DFT results

crystal & space group & case & theory & remark & volume [Å³ per atom] \\
\hline
trigonal RbAgGeF$_{6}$ & P3m1, no. 156 & -0.8% axial strain in the [0001] direction & LDA & doubtful: it relaxed to a cell whose proportions differ from the given one's by over 8% & 12.9 \\
monoclinic Y$_{2}$TaNbO$_{8}$ & C2, no. 5 & (010) plane strained biaxially by +1.2% & PBEsol & - & 12.3 \\
trigonal ZrTa$_{3}$Nb$_{4}$N$_{8}$ & P3m1, no. 156 & - & r2SCAN & - & 10.8 \\
rhombohedral Hg$_{2}$AsI & R3m, no. 160 & - & PBEsol & - & 33.4 \\